{"compound": "In-Ga-O in the amorphous phase (In:Ga at. ratio 1:2)", "system": "O atom (bonded to 2 In and 1 Ga; to 2 In and 2 Ga without the defect; 3.37 Å from the defect) at an O vacancy (charge +2; the missing O was bonded to 3 Ga; nearest metals Ga at 1.9 Å, Ga at 2.1 Å, Ga at 2.4 Å, Ga at 3.1 Å and In at 3.3 Å)", "method": "HSE06 on r2SCAN geometries", "remark": "such values missed their lab check; a learned potential made the glass", "C_Q(¹⁷O) [MHz]": 4.54}